Simulation summary

When an O vacancy near the interface of amorphous Al2O3 on amorphous In3GaZn2O8 (5.4 Å into the amorphous In3GaZn2O8 from interface 1, at a site bonded to 3 In + 1 Zn, Fermi level at the VBM of amorphous In3GaZn2O8, against O2 molecules) is calculated with HISS (remark: one site in one model; a nearby site is lower; a lower state of another sort isn't counted; a lower structure may be missing; not checked against measurements), the E$_{form}$(q = +2) is -2.09 eV.

When adsorbed SiCl$_{2}$OH on Si-terminated tetragonal MoSi$_{2}$(112) is calculated with RPBE//rev-vdW-DF2 (remark: the same calculation in rev-vdW-DF2 missed its lab check), the ΔE$_{form}$ (ref. H$_{2}$O(g), SiH$_{4}$(g), HCl(g), H$_{2}$(g)) is -2.28 eV.

We ran RPBE//rev-vdW-DF2 on B2 adsorbed on Al-terminated θ-CuAl2(001) (remark: the same calculation in rev-vdW-DF2 missed its lab check) and found that its formation energy relative to BH$_{3}$(g) and H$_{2}$(g) is -0.69 eV.

When Ru(cyclo[C(CH(CH2)(CH3))CHCHC(CH3)CHCH])(chd) adsorbed on Ru(10-15) (chd: 1,3-cyclohexadiene) is calculated with rev-vdW-DF2 (remark: this method missed its lab check), the formation energy E$_{f}$ with respect to solid ruthenium and gaseous CH$_{4}$ and H$_{2}$ is 10.93 eV.

We ran DD-PBE0 on (N$_{2}$)_i in amorphous In–Ga–Zn–O (In:Ga:Zn = 1:1:2) (E$_{F}$ = E$_{CBM}$, with respect to N$_{2}$(g), site bordering a void, geometry at charge 0: N$_{2}$ molecule, both N atoms without metal bonds) (remark: a learned potential made the glass; not checked against measurements; without dispersion; one site in one model) and found that its E$_{form}$, charge state 0 is 1.10 eV.

We ran HSE06 hybrid DFT on near-interfacial oxygen vacancy in the Al$_{2}$O$_{3}$/GaN(0001) system (4.7 Å deep in a-Al$_{2}$O$_{3}$ on N-face GaN (000-1), interface 2, 3 Al neighbours, Fermi level at the GaN valence-band maximum, chemical potential from the O$_{2}$ molecule) (remark: one site in one model; not checked against measurements) and found that its E$_{form}$(q = +1) is 3.15 eV and its E$_{form}$(q = 0) is 6.07 eV.

When interstitial H in amorphous In-Zn oxide (In:Zn = 2:1) (mean over sites, Fermi level at the conduction band minimum, against ½H2) is calculated with DD-PBE0 (remark: a learned potential made the glass; not checked against measurements; some of its traps are shallow in r2SCAN, and may ionise in a larger cell), the E$_{form}$, charge state -1 is 0.52 eV and the defect formation energy for q = -1, with only the hydride counted at q = -1 is 1.10 eV.

When a-HfO$_{2}$/a-InGaZn$_{4}$O$_{7}$ interface with a nearby oxygen vacancy (2.0 Å from interface 2 in a-InGaZn$_{4}$O$_{7}$, coordinated by 1 Ga, 1 In and 2 Zn, E$_{F}$ at the a-InGaZn$_{4}$O$_{7}$ VBM, chemical potential referenced to O$_{2}$ molecules) is calculated with HSE06 hybrid DFT (remark: one site in one model; includes a wider rearrangement of the stack; not checked against measurements), the E$_{form}$(q = 0) is 3.74 eV.

When near-interfacial H_i defect in an a-HfO$_{2}$/a-InGaZnO$_{4}$ stack (host a-InGaZnO$_{4}$, depth from interface 2: 1.0 Å, bonded neighbors: 1 O at q = +1, 1 Hf and 1 In at q = -1, Fermi level: VBM of a-InGaZnO$_{4}$, reservoir: H$_{2}$ molecules) is calculated with HSE06 hybrid DFT (remark: one site in one model; includes a wider rearrangement of the stack; not checked against measurements), the E$_{form}$(q = -1) is 4.25 eV.

We ran RPBE//rev-vdW-DF2 on CH adsorbed on Co/Si-terminated CoSi(100) (remark: the same calculation in rev-vdW-DF2 missed its lab check) and found that its formation energy relative to CH$_{4}$(g) and H$_{2}$(g) is 1.71 eV.

When atomic H adsorbed on Mo(110) precovered with 8.0 H per nm² (1.12 nm² cell) is calculated with rev-vdW-DF2 (remark: this method missed its lab check on clean surfaces), the ΔE$_{f}$ (vs. H$_{2}$(g)) is -0.65 eV and the change in adsorption energy relative to the clean surface (positive = weaker binding) is 0.06 eV.

When one absorbed water molecule (undissociated or split into a hydroxyl pair) in an amorphous oxide with cation ratio In:Ga:Zn = 5:1:6 (at a site beside a void where it rests at charge 0 as two hydroxyls, with O bonded to Zn at 2.06 Å, In at 2.23 Å, In at 2.42 Å, and O bonded to Zn at 1.93 Å, Zn at 1.98 Å, Zn at 2.13 Å, Fermi level at the conduction band minimum, against water vapour) is calculated with r2SCAN meta-GGA (remark: a learned potential made the glass; not checked against measurements, and a related check on crystals missed; without dispersion; one site in one model), the E$_{form}$, charge state 0 is -1.73 eV.

We ran rev-vdW-DF2 on H adatom on Ir(111) precovered with 6.8 I atoms per nm² (lateral cell area: 1.03 nm²) (remark: this method missed its lab check on clean surfaces) and found that its ΔE$_{f}$ (vs. H$_{2}$(g)) is -0.02 eV and its change in adsorption energy relative to the clean surface (positive = weaker binding) is 0.49 eV.

When F on O's site in amorphous Ga-Zn oxide (Ga:Zn = 1:1) (at an O site originally bonded to Ga at 1.83 Å, Ga at 1.84 Å, Zn at 1.98 Å, Fermi level at the conduction band minimum, against ½F2 and ½O2) is calculated with r2SCAN meta-GGA (remark: a learned potential made the glass; not checked against measurements; one site in one model), the E$_{form}$, charge state +1 is 0.25 eV and the E$_{form}$, charge state -1 is 0.97 eV.

When CF$_{3}$CO adsorbed on Rh(111) with an O precoverage of 6.0 nm⁻² (lateral cell area: 1.01 nm²) is calculated with optB88-vdW//rev-vdW-DF2 (remark: the same calculation in rev-vdW-DF2 missed its lab check on clean surfaces), the ΔE$_{form}$ (ref. H$_{2}$O(g), CH$_{4}$(g), HF(g), H$_{2}$(g)) is 3.81 eV and the change in adsorption energy relative to the clean surface (positive = weaker binding) is 0.32 eV.

We ran rev-vdW-DF2 on CH$_{3}$CH$_{2}$CHC on Si-terminated CoSi$_{2}$(111) (remark: this method missed its lab check) and found that its formation energy relative to CH$_{4}$(g) and H$_{2}$(g) is 3.75 eV.